First-principles data

Crystal  Symmetry  Case  Functional  Remark  Result
rearranged configuration of a-InGaZnO4 with surface OH after HCl adsorption at 1.7 molecules/nm²  -  1.16 nm² cell  r2SCAN+rVV10  a rebuilt layer, which a real surface needn't reach; one patch of a glass that a learned potential made  mean Bader charge before the modification (surface In bonded to 1 Cl of the added atoms) 1.98 e; mean Bader charge after the modification (surface In bonded to 1 Cl of the added atoms) 1.92 e; mean length of the intact back bonds to O before the modification (surface In bonded to 1 Cl of the added atoms) 2.209 Å; mean length of the intact back bonds to O after the modification (surface In bonded to 1 Cl of the added atoms) 2.214 Å
Ga-doped polar orthorhombic Hf0.5Zr0.5O2 (Pca2₁) with Ga on 6.25% of cation sites and charge-compensating vacancies on 1.56% of O sites  -  clamped to the polar phase's (001) plane at 0% biaxial strain, in its own lowest orientation, one quasi-random Hf15Zr15Ga2O63 cell  DFT (PBEsol)  not checked against measurements  shortest edge of the pseudocubic cell 5.023 Å; middle edge of the pseudocubic cell 5.054 Å; longest edge of the pseudocubic cell 5.235 Å
Y,Sc-codoped polar orthorhombic (Pca2_1) Hf0.5Zr0.5O2 with Y on 3.12% and Sc on 3.12% of the cation sites and compensating vacancies on 1.56% of the O sites  -  stress-free, one quasi-random Hf15Zr15YScO63 cell, lowest unconstrained path found for polarization reversal in 32 formula units  DFT (PBEsol)  not checked against measurements  switching barrier 40.2 meV per formula unit
gas-phase reaction PtF6 → PtF5 + F  -  -  PBE0-D3(BJ)  not checked against measurements; the functionals disagree widely; spin-orbit coupling is treated only roughly  bond dissociation enthalpy at 298 K 210.2 kJ/mol; reaction entropy at 298 K and 1 bar 170 J/(mol K)
Mg3Hg  R32  r2SCAN structure  LAK  -  ballistic conductance per area (across the (0001) plane) 0.412 ×10¹⁵ S/m²; ballistic conductance per area (across the (10-10) plane) 0.438 ×10¹⁵ S/m²; ballistic conductance per area (across the (11-20) plane) 0.434 ×10¹⁵ S/m²; ballistic conductance per area (across the (10-11) plane) 0.436 ×10¹⁵ S/m²
MoAl12  Im-3  r2SCAN structure  PBEsol + Boltzmann transport with a constant relaxation time  the same calculation in r2SCAN missed its lab check on Hall coefficients for a constant mean free path  ordinary weak-field Hall coefficient at 295 K (negative if electron-like) -5.77 ×10⁻¹⁰ m³/C
aqueous conversion of [Ce(OH)3(H2O)3] (distorted octahedral, doublet) to [Ce(OH)3(H2O)] (tetrahedral, doublet)  -  balanced by liquid water  PBE0-D3(BJ)/SMD//B3LYP-D4 with no outer waters  not checked against measurements  standard Gibbs energy change at 25 °C -4.6 kJ/mol
Al/Ir-terminated (110) face of IrAl with one nitrogen atom substituted at a top-layer aluminum site  -  N relaxes off the site  BEEF-vdW on rescaled rev-vdW-DF2 geometries  the same calculation in rev-vdW-DF2 missed its lab check on pure metals; metastable, as the impurity lies lower away from the site  substitution energy (N taken from gaseous NH3 minus 3/2 H2, Al returned to solid Al) 4.47 eV; segregation energy (from the like site 4.4 Å deep, negative if this site is favored) -1.66 eV
gaseous SiFBr2⁻  -  singlet, anion of: dibromofluorosilyl radical  ωB97X-D3(BJ)  -  Hirshfeld charge on the Si atom -0.01 e; Hirshfeld charge on the F atom -0.27 e; Hirshfeld charge on each Br atom -0.36 e
gaseous SnF4(PMe3)  -  name: tetrafluoro(trimethylphosphine)tin  binary-encounter-Bethe (BEB) theory on Hartree-Fock orbitals with an ωB97M-V threshold  not checked against measurements  total electron-impact ionization cross section at 12 eV 0.159 Å²; total electron-impact ionization cross section at 15 eV 0.547 Å²; total electron-impact ionization cross section at 20 eV 3.10 Å²; total electron-impact ionization cross section at 30 eV 8.69 Å²; total electron-impact ionization cross section at 50 eV 14.3 Å²; total electron-impact ionization cross section at 70 eV 16.2 Å²
atomic F adsorbed on 4H-SiC(0001), with one H on each top Si atom  -  coverage 1.02 per nm²  r2SCAN+rVV10  not checked against measurements; at best metastable, as a reacted form is lower in r2SCAN+rVV10; a bond of the surface opens  adsorption energy (negative if bound) -2.12 eV; adsorption energy (against half a free F2 molecule) -1.25 eV
hydrogenated amorphous carbon (a-C:H) with 36% H (modelled as C96H54)  -  reaction C=C + HF → C(F)-CH of one molecule with one C=C bond, at one 1.37 Å bond picked for a low product, with the attacked C bonded to 1 H and 2 C, and the double bond's other C to 3 C at angles of 108° and 127° to the bond  r2SCAN+rVV10  this method missed its lab check on reaction energies; the glass is a bond-switching model  reaction energy (from the free gas and the empty glass, negative if favourable) -1.34 eV
atomic F adsorbed on chlorinated monoclinic HfO2(-111), with 2.3 terminal Cl and 6.9 bridging Cl per nm²  -  coverage 0.76 per nm²  r2SCAN+rVV10  not checked against measurements  adsorption energy (negative if bound) -3.25 eV; adsorption energy (against half a free F2 molecule) -2.39 eV
H_i near the SiO2/Si0.75Ge0.25(110) interface, Si0.75Ge0.25 strained to Si  -  0.6 Å into the Si0.75Ge0.25 from interface 2, bonded to 2 Si at charge +1, bonded to 1 Si at charge -1  HSE06 hybrid DFT  one site in one model; shallow levels aren't counted  stable charge with the Fermi level at the VBM of Si0.75Ge0.25 1 e; stable charge with the Fermi level at the CBM of Si0.75Ge0.25 -1 e
amorphous Si44O66 (SiOₓ, x = 1.5)  -  reaction Si-O + H2O → Si-OH + H-O of one molecule with one Si-O bond, at the bond with the lowest transition state found  r2SCAN+rVV10  barely checked against measurements; the glass is a bond-switching model; probably about 0.2 eV too low, to judge by coupled cluster on molecules  activation barrier (from the molecule's lowest state beside the bond) 0.88 eV
formation of TiCl3 and SiH3Cl from TiCl4 and SiH3 via gas-phase abstraction  -  -  ωB97X-D3(BJ)  -  Hirshfeld charge on the Ti in the first product 0.49 e; Si-Cl distance (new bond in the second product) 2.05 Å; Si-Cl Mayer bond order (new bond in the second product) 1.13; Hirshfeld charge on the Si in the second product 0.34 e
α-cristobalite SiO2(101) with 4.9 Q3 silanols (single Si-OH) per nm²  -  reaction O-MoOCl3* + H2S → O-MoOCl2(SH)* + HCl (co-reactant's ligand exchange; following O-H* + MoOCl4 → O-MoOCl3* + HCl; the grafted Mo is bonded to one O of the surface), 1.63 nm² cell  transition-state theory on r2SCAN+rVV10  this method missed its lab check on barriers; the products lie above the transition state  log10 of the rate of crossing the barrier in s⁻¹ (from the gas at 1 Torr, per free site, 100 °C) 0.8; log10 of the rate of crossing the barrier in s⁻¹ (from the gas at 1 Torr, per free site, 200 °C) 1.0; log10 of the rate of crossing the barrier in s⁻¹ (from the gas at 1 Torr, per free site, 300 °C) 1.1; log10 of the rate of crossing the barrier in s⁻¹ (from the gas at 1 Torr, per free site, 400 °C) 1.2; log10 of the rate constant of crossing the barrier in s⁻¹ (from the adsorbed state, 100 °C) 5.9; log10 of the rate constant of crossing the barrier in s⁻¹ (from the adsorbed state, 200 °C) 7.2
α-Si3N4  P31c  Na dopant on a Si site (Na_Si), on the 6c site with 4 N neighbours at a mean 1.74 Å  r2SCAN meta-GGA  this charge state isn't settled  local moment on the Na atom (charge 0, in its PAW sphere) 0.00 μB; local moment on the Na atom (charge -2, in its PAW sphere) 0.00 μB
single W atom on unsupported 1H-phase MoSe2 monolayer with one Mo atom removed  -  -  rev-vdW-DF2 on r2SCAN+rVV10 geometries  the same calculation in r2SCAN+rVV10 missed its lab check  binding energy (at its deepest site, against the free atom, positive if bound) 14.26 eV; energy relative to an adatom on the pristine sheet (at its deepest site) -12.52 eV
P21/c-phase Hf0.5Zr0.5O2 doped with aluminum (6.25% of cations), with oxygen vacancies on 1.56% of oxygen sites for charge compensation and on another 1.56% without compensation  -  stress-free, one quasi-random Hf15Zr15Al2O62 cell  DFT (PBEsol)  not checked against measurements  energy relative to the polar Pca21 phase -30.3 meV per formula unit
amorphous HfO2 film on amorphous InGaZnO4  -  O atom (bonded to 3 Hf at 2.09 to 2.22 Å and 1 Zn at 2.17 Å; 1.5 Å into the amorphous HfO2 from the interface) in a stack  PBEsol ΔSCF on HSE06 geometries  atoms' shifts narrowly missed their lab check; one small model of the interface; the band offset between the layers probably has the wrong sign  core-level O 1s binding-energy shift (relative to the mean line inside the amorphous InGaZnO4) -0.24 eV; initial-state part of the O 1s shift (relative to the mean line inside the amorphous InGaZnO4) -0.39 eV; final-state (screening) part of the O 1s shift (relative to the mean line inside the amorphous InGaZnO4) 0.15 eV
single Ru atom adsorbed on Si(111) with a monolayer of Cl (one atop each top-layer Si atom)  -  -  r2SCAN+rVV10  this method missed its lab check on metal adatoms; one such structure, met by chance  adsorption energy from the free atom, once it has entered or rearranged the surface -4.774 eV
amorphous InZnO_x (In/Zn = 1/2)  -  O atom (bonded to 1 In and 3 Zn at 1.95 to 2.27 Å) (the lower in coupling of 2 such), defect-free, quenched sample 2  LAK on r2SCAN geometries  such values missed their lab check; a learned potential made the glass  quadrupole coupling C_Q of ¹⁷O -2.22 MHz
Zr4CuP  P4/mcc  r2SCAN structure  HSE06 hybrid DFT  -  mean Fermi velocity 4.05 ×10⁵ m/s
CdI2-type CoO2  -  -  optB88-vdW//rev-vdW-DF2  not checked against measurements; has imaginary modes; open d shells are described poorly without a U  harmonic enthalpy of formation at 298 K (from solid Co and O2 gas at 1 bar) -1.060 eV/atom
atomic O/Co(0001), clean surface  -  coverage 1.19 per nm²  r2SCAN+rVV10  -  net Bader charge on the adsorbate -1.02 e; work function change on adsorption 0.14 eV; magnitude of the adsorbate's Hirshfeld spin moment 0.22 μB
O monovacancy close to the am-Al2O3/beta-Ga2O3(-201) heterointerface  -  1.9 Å into the amorphous Al2O3 from interface 2, at a site bonded to 3 Al, Fermi level at the VBM of β-Ga2O3, against O2 molecules  HISS  one site in one model; not checked against measurements  formation energy (charge +1) 2.37 eV; formation energy (charge 0) 7.21 eV
tetragonal (P42/nmc) Hf0.5Zr0.5O2 with Er on 6.25% of the cation sites and compensating vacancies on 1.56% of the O sites  -  clamped to the polar phase's (001) plane at 0% biaxial strain, in its own lowest orientation, one quasi-random Hf15Zr15Er2O63 cell  r2SCAN+rVV10  the tetragonal cell is distorted, and is tetragonal only on average  volume per cation site 33.84 Å³; mean in-plane stress (positive if tensile) 1.3 GPa
amorphous multicomponent oxide with In, Ga and Zn cations in a mole ratio of 3:1:2  -  O atom (neighbours Ga at 1.90 Å (which has 5 O), Zn at 1.91 Å (5 O), In at 2.08 Å (5 O); 2.57 Å from the defect) at an O vacancy (charge +2; the missing O was bonded to 3 In and 1 Zn; nearest metals In at 2.4 Å, In at 2.5 Å, In at 2.6 Å, Zn at 2.8 Å and In at 3.5 Å)  r2SCAN with a full core hole  such values missed their lab check; a learned potential made the glass  shift of the onset of the O K-edge absorption (relative to the same atom without the defect) -0.50 eV; shift of the centroid of the O K-edge absorption (relative to the same atom without the defect) -0.28 eV
amorphous InZnO_x (In/Zn = 1/5)  -  In atom (neighbours O at 2.09, 2.10, 2.13, 2.15 and 2.32 Å; nearest metal Zn at 2.90 Å; 4.39 Å from the defect) at interstitial H (charge 0; as H on metal; nearest metals Zn at 1.7 Å, Zn at 2.2 Å, Zn at 2.6 Å, In at 2.6 Å and Zn at 2.6 Å)  r2SCAN meta-GGA  a learned potential made the glass; this method's Ga and In couplings were 30 to 70% too small in two measured radicals; the isotropic part lacks core polarization; this form is never the stable one in HSE06  isotropic ¹¹⁵In hyperfine coupling 61.8 MHz; principal ¹¹⁵In hyperfine value (smallest in size) 57.3 MHz; principal ¹¹⁵In hyperfine value (middle in size) 57.6 MHz; principal ¹¹⁵In hyperfine value (largest in size) 70.6 MHz
free-standing (111) slab of polar orthorhombic (Pca21) ZrO2 with 5 cation layers  -  polar axis c, with 6 H2O taken up on each face per 46 Å² cell  r2SCAN on r2SCAN+rVV10 geometries  the same calculation in r2SCAN+rVV10 missed its lab check; includes the effect of the field from its faces' net charge  energy change from the bare film (per H2O taken up, negative if favorable) -0.954 eV
wurtzite-type AlN with gallium substituted on 8.33% and lutetium on 8.33% of the cation sites  -  stress-free, one quasi-random Al40Ga4Lu4N48 cell  DFT (PBEsol)  the same calculation in r2SCAN+rVV10 missed its lab check  optical permittivity perpendicular to c 4.92; optical permittivity along c 5.11